AlClBrI in No. 11; rVV10; ΔEf: -1.24 eV per atom
HgZn3S4 in P3m1; LDA; ΔEf: -0.75 eV per atom
HfTi4NbN6 in No. 123; HSE06 (remark: doubtful: it includes the strain energy of another functional's geometry); ΔEf: -1.67 eV per atom
CaCuAgSi2 in No. 119; HSE06 (remark: doubtful: it includes the strain energy of another functional's geometry); ΔEf: -0.29 eV per atom
NaGaTe2 in No. 122; AM05; ΔEf: -0.57 eV per atom
Ni4AgSb in C2/m; LDA; ΔEf: 0.09 eV per atom
AgSbSe2S in No. 36; MACE-MPA-0 (machine-learned potential); ΔEf: -0.04 eV per atom
Mg3ZnS4 in No. 166; HSE06; ΔEf: -1.32 eV per atom
Ba2Au3Pb in No. 25; PBEsol; ΔEf: -0.61 eV per atom
HfZr4S3Se7 in No. 156; PET-OMat-S+D3(BJ) (machine-learned potential); ΔEf: -1.44 eV per atom
InAlGa2Se6 in Cm; PBEsol; ΔEf: -0.56 eV per atom
NaAsS2 in No. 9; LDA; ΔEf: -0.68 eV per atom
MnSi2 (manganese disilicide) in No. 180; AM05 (remark: doubtful: it includes the strain energy of another functional's geometry); ΔEf: -0.44 eV per atom
Cu2NiO2 in P-3m1; RPA@r²SCAN; ΔEf: -0.55 eV per atom
Ir2Si in Fm-3m; r²SCAN+rVV10; ΔEf: -0.50 eV per atom
CsNaMgSe2 in I-4m2; r²SCAN+rVV10; ΔEf: -1.40 eV per atom